When the reaction O-H* + O-TiF3* → (O)2TiF2* + HF (later ligand exchange; following O-H* + TiF4 → O-TiF3* + HF; the grafted Ti is bonded to one O and one OH of the surface) on hydroxylated anatase-phase TiO$_{2}$ (001), terminal OH site density 4.7 per nm² (cell cross-section 1.28 nm² parallel to the surface) is calculated with rev-vdW-DF2//r2SCAN+rVV10 (remark: not checked against measurements), the ΔE$_{rxn}$ (separated products) is 0.75 eV, the reaction energy to the adsorbed products, before desorption is 0.46 eV and the desorption energy E$_{des}$ (gaseous product) is 0.29 eV.
When lithium substituting for aluminum in sapphire (Al$_{2}$O$_{3}$) (spin state with total moment 1 μB for defect charge -1 and 0 μB for defect charge -2) is calculated with HISS, the mass-weighted atomic displacement between the relaxed -1 and -2 charge states is 1.64 amu^½ Å and the largest atom displacement on changing charge state, -1/-2 is 0.18 Å.
When an orthorhombic (Pca2_1) Hf$_{0.5}$Zr$_{0.5}$O$_{2}$(111) ferroelectric capacitor with Ru(0001) electrodes at zero bias (6 cation planes thick, ordered alloy, hcp Ru strained to fit the film, abrupt single-domain model, polarization counted from cubic fluorite, with Zr in place of all the outermost cations at its top interface, polarized toward the top interface, at the interface that the polarization points toward) is calculated with r2SCAN+rVV10 (remark: not checked against measurements), the d$_{int}$ (last cation plane of the film to first plane of the electrode) is 2.80 Å, the buckling Δz of the first electrode plane is 0.15 Å, the Bader charge summed over the near half of the electrode, per interface area is -0.74 e/nm², the average atoms-in-molecules (AIM) charge q(O) of the film's outermost oxygen is -1.28 e and the maximum vertical offset Δz of the film's O from its outermost cations (positive toward the electrode) is 0.80 Å.
We ran harmonic transition-state theory on RPBE//rev-vdW-DF2 on H–I bond scission in adsorbed HI to give adatoms on fluorine-precovered Rh(111) (11.9 F atoms/nm²) (1.01 nm² of surface per periodic cell) (remark: no saddle, as the path falls straight to the products) and found that its base-10 logarithm of the per-site reverse rate constant in s⁻¹ at 300 °C and unit coverages is 8.1.
When a complex of lanthanum substituting for hafnium and carbon substituting for oxygen in monoclinic HfO$_{2}$ (P2$_{1}$/c) (O site type: 3 × Hf at mean 2.08 Å, spin polarization 0 μB at q = +3 and 1 μB at q = +2) is calculated with DFT-HSE06 (remark: it has rearranged away from the named sites; the host also self-traps holes; such barriers missed their lab check, and real ones can be far lower), the hole capture barrier E$_{b}$ (classical, CCD, initial charge state q = +2) is 0.39 eV and the Marcus barrier height for hole trapping at the defect with charge +2 is 0.47 eV.
We ran HISS on N on Ge's site with added H near the interface of pseudomorphic Si0.5Ge0.5 on Si(001) (z = 3.1 Å into Si$_{0.5}$Ge$_{0.5}$, with z = 0 at interface 1) (remark: one site in one model; shallow levels aren't counted; the passivant doesn't stay bonded at the defect) and found that its stable charge state at the VBM of Si$_{0.5}$Ge$_{0.5}$ is 0.00 e and its lowest-energy charge state with the Fermi level at the Si$_{0.5}$Ge$_{0.5}$ CBM is -1 e.
When an O atom (bonded to 2 Ga and 1 Zn; 3.23 Å from the defect) at an O vacancy (charge +2; the missing O was bonded to 2 Ga and 2 Zn; nearest metals Zn at 2.1 Å, Ga at 2.5 Å, Zn at 2.5 Å, Ga at 3.3 Å and Ga at 3.3 Å) in amorphous InGaZnO_x (In/Ga/Zn molar ratio 1/3/6) is calculated with LAK on r2SCAN geometries (remark: such values missed their lab check; a learned potential made the glass; includes a lasting rearrangement of the glass), the electric quadrupole coupling constant C_Q of the O-17 nucleus is 5.48 MHz.
We ran optB88-vdW//rev-vdW-DF2 on the surface reaction Al(CH$_{3}$CH(CH$_{2}$)CH$_{3}$)F(ads) → AlF(ads) + CH$_{3}$CH(CH$_{2}$)CH$_{3}$(ads) on aluminum-terminated Ni$_{2}$Al$_{3}$(10$\bar{1}$1) (remark: this method puts whole depositions too far uphill) and found that its energy change of the surface reaction, each species adsorbed on its own is -0.31 eV.
When a complex of zirconium substituting for silicon and sulfur substituting for oxygen in quartz (SiO$_{2}$) (P3$_{2}$21) (total magnetic moment 0 μB for q = +2 and 1 μB for q = +1, metastable configuration at q = +2) is calculated with DD-r2SCAN (remark: it has rearranged away from the named sites; a lower electronic state was found; such values missed their lab check), the vertical emission energy for radiative capture of an electron by the defect in charge state +2 is 4.36 eV and the vertical absorption energy for exciting a valence band electron to the defect at charge +2 is 6.22 eV.
We ran binary-encounter-Bethe (BEB) theory on G0W0 levels//ωB97X-D3(BJ) on gaseous Ti(NMe2)(OH)3 (name: (dimethylamido)trihydroxotitanium) (remark: not checked against measurements) and found that its Maxwell-averaged electron ionisation rate coefficient ⟨σv⟩ at T$_{e}$ = 2 eV is 4.4e-16 m³/s, its Maxwell-averaged electron ionisation rate coefficient ⟨σv⟩ at T$_{e}$ = 3 eV is 3.5e-15 m³/s, its Maxwell-averaged electron ionisation rate coefficient ⟨σv⟩ at T$_{e}$ = 5 eV is 2.3e-14 m³/s and its Maxwell-averaged electron ionisation rate coefficient ⟨σv⟩ at T$_{e}$ = 10 eV is 1.2e-13 m³/s.
When a Ga atom (bonded to 5 O; 3.65 Å from the defect) at an O vacancy holding one H (charge -1; as H on metal; the missing O was bonded to 2 In and 2 Ga; nearest metals Ga at 1.6 Å, In at 2.1 Å, Ga at 2.2 Å, In at 2.8 Å and Zn at 3.4 Å) in amorphous InGaZnO_x (In/Ga/Zn molar ratio 3/2/1) is calculated with DFT-r2SCAN (remark: not checked against measurements; a learned potential made the glass; it may ionize in a larger cell; metals trap two of the electrons, and in HSE06 such forms are almost never as stable as charge +1; without the cell's charged background, about 0.2 eV higher per unit of positive charge; with the core hole its sign may differ), the initial-state gallium 1s core-electron binding energy minus its mean value in the film without defects is 0.27 eV and the Ga 1s binding energy shift in the initial-state approximation, relative to the same atom without the defect is 0.01 eV.
When O diffusion along the coincidence interface of Rh(111) with N-terminated wurtzite AlN(000-1) (4:3 coincidence cell, rotation angle 30°, AlN strained by -0.1% and -0.1%) is calculated with RPBE (remark: the same calculation in r2SCAN missed its lab check; an idealized interface), the energy penalty for substitutional occupancy by O relative to its most stable state there is 0.00 eV.
We ran DFT-r2SCAN on an O atom (bonded to 2 Ga and 2 Zn; 3.53 Å from the defect) at an O vacancy with one H 4.8 Å away (charge -1; as H on metal; the missing O was bonded to 1 In and 2 Zn; the metals nearest to the vacant site are In at 1.4 Å, Zn at 2.0 Å, Zn at 2.5 Å, Zn at 3.1 Å and Zn at 3.3 Å) in amorphous InGaZnO_x (In/Ga/Zn molar ratio 1/1/2) (remark: not checked against measurements; a learned potential made the glass; metals trap two of the electrons, and in HSE06 such forms are almost never as stable as charge +1; without the cell's charged background, about 0.2 eV higher per unit of positive charge; with the core hole its sign may differ) and found that its initial-state oxygen 1s core-electron binding energy minus its mean value in the film without defects is 0.37 eV and its O 1s binding energy shift in the initial-state approximation, relative to the same atom without the defect is -0.06 eV.
We ran HSE06 on r2SCAN+rVV10 geometries on the monoclinic polymorph of Hf$_{0.5}$Zr$_{0.5}$O$_{2}$ (space group P21/c) (on a (101) polar-phase template at +2% epitaxial strain, in its own energetically favored orientation, one Hf$_{16}$Zr$_{16}$O$_{64}$ quasirandom configuration) (remark: not checked against measurements) and found that its energy referenced to the polar Pca21 film is 23.0 meV per formula unit.
We ran rev-vdW-DF2 on the reaction CH3OH* → CH3* + OH* on Al-terminated NiAl(100) and found that its carbon-oxygen distance in the activated complex (bond being broken) is 2.12 Å, its rigid-slab imaginary frequency at the first-order saddle point, given as a positive number is 335 cm-1, its net charge on the adsorbate at the saddle point (Bader partitioning) is -0.62 e and its change in forward activation energy on including zero-point energy is -0.17 eV.
When SiH$_{2}$Cl$_{2}$(ads) → SiHCl$_{2}$(ads) + H(ads) on Si-terminated tetragonal WSi$_{2}$(112), CH$_{3}$-precovered at 4.8 nm⁻² (1.24 nm² of surface per periodic cell) is calculated with harmonic transition-state theory on optB88-vdW//rev-vdW-DF2 (remark: the same calculation in rev-vdW-DF2 missed its lab check on clean surfaces' barriers; the surface itself rearranges; the layer rearranges into a higher form than its reference, and a lower one may exist; the saddle is mainly another motion than the bond's breaking), the base-10 logarithm of the per-site reverse rate constant in s⁻¹ at 300 °C and unit coverages is 1.8.
When an O atom (bonded to 2 Ga and 1 Zn at 1.84 to 2.01 Å) in amorphous InGaZnO_x (In/Ga/Zn molar ratio 1/3/2) (pristine structure from quench run 6) is calculated with LAK on r2SCAN geometries (remark: such values missed their lab check; a learned potential made the glass), the electric quadrupole coupling constant C_Q of the O-17 nucleus is 5.11 MHz.
When the reaction Al(CH3)3Cl* → Al(CH3)2Cl* + CH3* on Al/Cu-terminated θ-CuAl2(101) is calculated with rev-vdW-DF2 (remark: this method puts whole depositions too far uphill), the energy change of the surface reaction, each species adsorbed on its own is -0.73 eV.
We ran DFT-r2SCAN on an O atom (bonded to 2 In and 2 Ga; 3.61 Å from the defect) at interstitial H (charge -1; as H on metal; nearest metals In at 1.9 Å, In at 2.0 Å, In at 2.3 Å, Ga at 3.2 Å and In at 3.3 Å) in amorphous In-Ga-O with In:Ga = 2:1 (remark: such values missed their lab check; a learned potential made the glass; usually not the lowest form at this charge) and found that its electric quadrupole coupling constant C_Q of the O-17 nucleus is 2.99 MHz and its asymmetry parameter η of the electric field gradient tensor is 0.38.
We ran rev-vdW-DF2 on the splitting of N$_{2}$H$_{4}$* into 2 NH$_{2}$* on the iridium (111) facet bearing an acetylacetonate (acac) adlayer of 1.9 ligands per nm² (1.61 nm² cell, acac: acetylacetonate) (remark: not checked against measurements) and found that its energy change of the surface reaction, each species adsorbed on its own is -0.99 eV.
We ran HSE06 (partly with r2SCAN force constants) + T-matrix and Boltzmann transport on interstitial P in bixbyite In2O3 (Ia-3) (charge +5, no free-carrier scattering, 1e20 defects/cm³) (remark: the same calculation in r2SCAN missed its lab check on dopants that give free carriers; the defect's scattering is probably a little low; rough, as an atom is too loosely held to be harmonic) and found that its drop in κ$_{lat}$ at room temperature is 58 % and its added lattice thermal resistivity Δ(1/κ$_{L}$) at room temperature is 110 m K/kW.
When an O vacancy holding one H in amorphous In-Zn oxide (In:Zn = 1:5) (mean over sites) is calculated with HISS + transition-state theory with r2SCAN prefactors (remark: a learned potential made the glass; not checked against measurements; in r2SCAN it would probably ionise first at some sites), the log10 rate constant (s⁻¹) at 100 °C for transfer of H from metal to oxygen forming OH, lowest-barrier path, charge state +1 is -6.3 and the log10 rate constant (s⁻¹) at 250 °C for transfer of H from metal to oxygen forming OH, lowest-barrier path, charge state +1 is -0.7.
When gaseous Al(O)H (name: hydridooxoaluminium) is calculated with binary-encounter-Bethe (BEB) theory on G0W0 levels//ωB97X-D3(BJ) (remark: not checked against measurements), the Maxwell-averaged electron ionisation rate coefficient ⟨σv⟩ at T$_{e}$ = 2 eV is 2.1e-16 m³/s, the Maxwell-averaged electron ionisation rate coefficient ⟨σv⟩ at T$_{e}$ = 3 eV is 1.6e-15 m³/s, the Maxwell-averaged electron ionisation rate coefficient ⟨σv⟩ at T$_{e}$ = 5 eV is 9.6e-15 m³/s and the Maxwell-averaged electron ionisation rate coefficient ⟨σv⟩ at T$_{e}$ = 10 eV is 4.5e-14 m³/s.
When a surface O atom (bonded to Ga, and to C of the adsorbate; 0.1 Å below the adsorbate-free surface's top heavy atom) beside reacted hexafluorobutadiene (split into F (on Ga) and C4F5 (on Ga and O)) on clean β-Ga$_{2}$O$_{3}$(010) slab (0.73 nm⁻² coverage) is calculated with r2SCAN on r2SCAN+rVV10 geometries (remark: the surface is metastable, as it has a lower form; other products may be lower), the Bader charge on O in the ground state is -1.25 e and the O Bader charge (core-hole state, incl. hole charge) is -0.74 e.